Calculated properties

When Nb$_{11}$Fe (Immm) is calculated with WC, the average DOS within approximately ±0.4 eV of the Fermi level is 1.155 states/eV per atom.

When CrS2 (Pa-3) is calculated with TM, the average DOS within approximately ±0.4 eV of the Fermi level is 0.223 states/eV per atom, the spin polarization ratio near the Fermi energy is -41.06 % and the largest single-site spin moment (m$_{max}$) is 2.506 μ_B.

When Pd$_{2}$Ni$_{2}$GeSi (P4mm) is calculated with DFT-r2SCAN, the average DOS within approximately ±0.4 eV of the Fermi level is 0.194 states/eV per atom and the highest Γ-point phonon frequency of the simulation cell is 411.9 cm-1.

When NbZnPt$_{2}$ (P4/mmm) is calculated with DFT-HSE06, the average DOS within approximately ±0.4 eV of the Fermi level is 0.495 states/eV per atom, the highest Γ-point phonon frequency of the simulation cell is 241.6 cm-1 and the energy of mixing ΔE$_{mix}$ (reference states: NbPt and ZnPt, both in space group P4/mmm) is 295.2 meV per atom.